Computed values

HSE06 (relaxed in HSE06) run on interstitial O in amorphous In-Ga-Zn oxide (In:Ga:Zn = 2:1:3), at a site where it rests at charge 0 as a peroxide ion, with O bonded to Zn at 2.01 Å, Ga at 2.13 Å, Zn at 2.39 Å, and O bonded to Zn at 1.98 Å, Zn at 2.09 Å, In at 2.50 Å (remark: a learned potential made the glass; not checked against measurements, and a related check on crystals missed; one site in one model) finished: transition level below conduction band (0/-1) = 0.11 eV, transition level above valence band (0/-1) = 2.07 eV
DD-PBE0 run on interstitial H in amorphous In-W-O with an In/W atomic ratio of 5/1, model 6 (165 atoms/cell) (remark: a learned potential made the glass; not checked against measurements) finished: transition level below conduction band (+1/-1, between each charge's most stable site, counting only the hydride at -1) = -0.38 eV, transition level below conduction band (+1/-1, between each charge's most stable site) = -0.06 eV
HISS run on Cl_O defect in a-In-Zn-O (In/Zn = 1/1), In–O bond distances of 2.08, 2.12 and 2.15 Å at this oxygen site before the defect is introduced (remark: a learned potential made the glass; not checked against measurements; one site in one model; one of its charges may have a lower form; may include the glass's own relaxation; includes a lasting rearrangement of the glass) finished: transition level below conduction band (+1/-1) = -0.44 eV
r2SCAN run on low-density amorphous InGaZnO₄ (mass density 5.53 g/cm³) containing an O_i defect, where the defect of charge 0 is a peroxide species, each O coordinated to Ga and In, the first at 1.94 and 2.19 Å, the second at 2.02 and 2.14 Å, respectively (remark: a learned potential made the glass; not checked against measurements, and a related check on crystals missed; a single hole may be bound too weakly; one site in one model) finished: transition level below conduction band (0/-1) = 0.80 eV, transition level below conduction band (-1/-2) = 1.12 eV, transition level above valence band (0/-1) = 0.45 eV, transition level above valence band (-1/-2) = 0.13 eV
HISS run on Cl_O defect in a-Ga-Zn-O (Ga/Zn = 5/1), Ga–O bond distances of 1.79, 1.88 and 1.91 Å at this oxygen site before the defect is introduced (remark: a learned potential made the glass; not checked against measurements; one site in one model; the ion has left its site, so it's more like an interstitial near a neutral vacancy) finished: transition level below conduction band (+1/-1) = 1.03 eV
HISS run on oxygen vacancy in amorphous indium–gallium–zinc oxide (In:Ga:Zn atomic ratio 5:1:6), per-site values, averaged (remark: a learned potential made the glass; not checked against measurements; leaves out sites that trap nothing, so probably too deep for the whole film; some of its traps are shallow in r2SCAN, and may ionise in a larger cell) finished: transition level below conduction band (+2/0) = 0.11 eV, transition level below conduction band (+2/0, with both charges kept at one site) = 0.23 eV
r2SCAN run on nitrogen-on-oxygen substitutional defect in amorphous indium-gallium-zinc oxide (In:Ga:Zn molar ratio of 2:2:1), O site, d(Ga–O) = 1.85, 1.86 Å and d(In–O) = 2.25 Å in the defect-free cell (remark: a learned potential made the glass; not checked against measurements, and a related check on crystals missed; the RPA puts such levels lower in energy; one site in one model; includes a lasting rearrangement of the glass) finished: transition level below conduction band (+1/-1) = 0.34 eV
DD-RSH-CAM run on rhombohedral moly disulfide, Cuᵢ defect (remark: a lower state may be missing; a less sure level; may be too deep; less sure for a partly filled d or f shell; this method missed its lab check) finished: transition level below conduction band (+1/0) = 0.09 eV
HISS run on interstitial H in amorphous In-Si oxide (In:Si = 14:1), mean over samples (remark: a learned potential made the glass; not checked against measurements; some of its traps are shallow in r2SCAN, and may ionise in a larger cell) finished: transition level below conduction band (+1/-1, between each charge's most stable site) = -0.72 eV